Calculated properties

LaIr2GaSi [P4/nmm], (100) surface, ending in LaIr2GaSi over LaIr2GaSi; r2SCAN; surface formation energy 1.48 J m-2
(0 2 -3)-oriented Fe₂Co₁₃ surface [P-1, no. 2], Fe₂Co₁₃ termination above Fe₂Co₁₃; r2SCAN; surface formation energy 2.42 J m-2
(1 1 0)-oriented Gd₂Ni₂In surface [Cmmm, no. 65], Gd termination above Ni; r2SCAN; surface formation energy 1.40 J m-2
(1 0 1)-oriented Ba₃SiO₅ surface [I4/mcm, no. 140], half a layer of O termination above O and Ba; r2SCAN; surface formation energy 0.79 J m-2